Calculated properties

Within r²SCAN+rVV10, I-covered Al(110) at a coverage of 6.7 I atoms/nm², starting from the clean surface (0.90 nm^2 surface supercell) (remark: from a provisional projection) is found to have a mean ICOHP per I-Al bond, added I with 2 Al neighbors of -3.41 eV and an ICOBI bond index of the I–Al bonds, averaged over added I with Al coordination number 2 of 0.56.